hexagonal sodium disulfide (NaS) (P6$_3$/mmc, no. 194) by revPBE (remark: doubtful: it includes the strain energy of another functional's geometry) -> ΔH$_f$ -0.22 eV atom⁻¹ [experiment: Na2S2 (P-62m): formation enthalpy -397 kJ/mol, or -1.029 eV/atom (298 K)]
orthorhombic NbWCP (Pmma, no. 51) by r²SCAN -> ΔH$_f$ -0.19 eV atom⁻¹
rhombohedral MgCdAlGa$_3$O$_8$ (R3m, no. 160) by PBEsol -> ΔH$_f$ -2.16 eV atom⁻¹
tetragonal lead hafnium zirconium oxide Pb$_2$HfZrO$_6$ (P4/mmm, no. 123) by WC -> ΔH$_f$ -2.61 eV atom⁻¹